First-principles data

HfSiO4 (I41/amd), P on Si's site
functional: DFT (r2SCAN)
remark: some electrons of P_Si(-3) may be the host's own
metastable transition level ε(2-/3-) measured from the VBM: 5.02 eV

monoclinic HfO2 (P2_1/c), Lu–Sr defect pair (Lu_Hf–Sr_Hf)
functional: hybrid DFT (HSE06)
metastable transition level ε(2-/3-) measured from the VBM: 1.45 eV
metastable transition level ε(2-/3-) measured down from the CBM: 4.23 eV

corundum (Al2O3), C–N defect pair (C_Al–N_O)
functional: DFT (r2SCAN)
remark: C_Al–N_O(+4) has rearranged away from the named sites
metastable transition level ε(4+/3+) measured from the VBM: 0.82 eV

β-Ga2O3, Al–S defect pair (Al_Ga–S_O)
functional: DFT (r2SCAN)
remark: the host may rearrange around Al_Ga–S_O(+4)
metastable transition level ε(5+/4+) measured from the VBM: -0.62 eV
metastable transition level ε(4+/3+) measured from the VBM: 0.73 eV